DFT results

rhombohedral AlSc7N8 in R-3m, no. 166 by HSE06 → calculated band gap 1.0 eV
rhombohedral AlGaGe2Se2 in R3m, no. 160, start: r²SCAN by GW (G₀W₀@r2SCAN) → calculated band gap 1.6 eV
triclinic Al3HgLiSi3O12 in P-1, no. 2 by HSE06 → calculated band gap 4.3 eV
orthorhombic W2Na2O7 in Cmce, no. 64 by an optimally tuned hybrid with spin-orbit coupling → calculated band gap 6.5 eV